Calculated properties

Compound; Symmetry; Case; Functional; Density of electronic states g(E) within roughly 0.2 eV on either side of the Fermi level [states/eV per atom]
Cu8Sn; I4/mmm; (001) face, 3.7 Å film; WC; 0.342